DFT results

* HfO₂(1̄11) (monoclinic, clean surface), surface Hf atom (bonded to 6 O, and to 2 C of the adsorbate; 1.1 Å below the adsorbate-free surface's top heavy atom) beside intact adsorbed C2H4, surface concentration Γ = 0.76 nm⁻²: r2SCAN ΔSCF on r2SCAN+rVV10 geometries (remark: its lab check passed, but had no case like this; its calibration, in a metal, may not carry over; less sure for a transition metal in a compound) E_B(Hf 4f7/2) (adsorbate-free surface E_vac = 0, calibrated to one experimental line) 21.88 eV
* NbSi₂ with an amorphous structure, amorphized by a melt-quench cycle: PBEsol (remark: a learned potential made the glass) density 5.32 g/cc, volume change from the P6222 crystal with as many atoms (uncertain by 0.5 points or more) 7.3 %